Calculated properties

With HSE06, we obtain for MgVSe2 (Pmma) a theoretical minimum vertical gap between the valence and conduction bands of 3.09 eV.

Calculations on CoGeMn₂ (Imm2) with r2SCAN yield a compression modulus of 115 GPa.